First-principles data

Zn substituting for Si near the a-SiO2/a-InGaZnO4 interface, 5.3 Å deep in the a-SiO2 layer measured from interface 1, bonded to 4 O; DFT-HSE06 (remark: one site in one model; a metastable level; involves a charge at which the stack's own anions bond to each other; this method missed its lab check); transition level above valence band of amorphous InGaZnO4 (0/-1): 2.55 eV; transition level below conduction band of amorphous InGaZnO4 (0/-1): 0.07 eV; transition level above valence band of amorphous SiO2 (0/-1): 3.28 eV; transition level below conduction band of amorphous SiO2 (0/-1): 4.19 eV
C substituting for O, with H added, near the a-Al2O3/a-InGaZnO4 interface, 1.2 Å from interface 1 on the amorphous InGaZnO4 side; DFT-r2SCAN (remark: one site in one model; one charge is only metastable; the glass itself may hold the carrier; the passivant doesn't stay bonded at the defect; includes a wider rearrangement of the stack; an unsure charge correction; its depth differs with its charge; the same calculation in HSE06 missed its lab check); transition level above valence band of amorphous InGaZnO4 (+7/+6): 2.35 eV; transition level above valence band of amorphous InGaZnO4 (+6/+5): -0.04 eV